Calculated properties

At the HLE17 level, a 2D sheet of PtSnMoS6 (P312, No. 149) (2 layers) shows a conduction band minimum below the vacuum level of 6.9 eV. At the LDA level, Ti-site Hf (site 6 of 6) in Ti2CN (P3m1, No. 156) (1 in 24) shows an electronic DOS in a window of about ±0.4 eV centered on the Fermi energy of 0.313 states/eV per atom. According to HSE06, Ga-site Cd in ordered In0.5Ga0.5S (I4/mcm, No. 140) (1 in 8) has an electronic DOS in a window of about ±0.4 eV centered on the Fermi energy of 0.174 states/eV per atom. At the PBEsol level, a (1 0 1)-oriented surface of BaRh2Ge2 (I4/mmm, No. 139) (7.9 Å film) shows a surface energy σ of 1.3 J/m^2. In the lab, KIO3 (monoclinic) shows a formation enthalpy of -121.5 kcal/mol (298 K). According to PBEsol, KIO3 (Pmn2_1, No. 31) (remark: doubtful: two programs disagree under PBEsol) has an enthalpy of formation of -1.1 eV atom⁻¹. At the MACE-MPA-0 (machine-learned potential) level, Ag-site Zr in tetragonal AgInS2 (1 in 10) shows a substitution energy E_sub of -1.2 eV. According to r²SCAN, a (100) film of Pt5Ag6 (about 9 Å thick ({211} on the underlying cubic axes), with Pd for the outermost Pt) has an electronic DOS in a window of about ±0.2 eV centered on the Fermi energy of 0.484 states/eV per atom. According to mBEEF, a neutral Se vacancy defect (next to 2 Hg and 2 Zn) in HgZnSeTe (P1, No. 1) (32-atom cell, from the pure elements) (remark: doubtful: it includes the strain energy of another functional's geometry) has a defect formation enthalpy ΔH_f of 2.0 eV. At the r²SCAN level, a (10-10)-oriented surface of MgPdF6 (R-3, No. 148) (7.2 Å film) shows a ⟨d_NN⟩ of 1.885 angstrom, a film thickness t from the outermost nuclear positions of 7.396 angstrom and a smallest interatomic separation of 1.830 angstrom. According to PBEsol, Ba2Ag3PdZn4 (C222) has an enthalpy of formation of -0.2 eV atom⁻¹. At the mBEEF level, As-site Sb in Sr5Si2As (Fmmm, No. 69) (1 in 4) shows an electronic DOS in a window of about ±0.4 eV centered on the Fermi energy of 0.282 states/eV per atom. According to SCAN+rVV10, the (110) surface of Pd2Au2Ag3 (C2/m) (3.7 Å film) (remark: doubtful) has a workfunction of 4.8 eV.